First-principles data

Q: What does PET-OMAD-S (machine-learned potential) give for RbTi2CP (P4mm)?
A: The ΔEf is -0.42 eV/atom.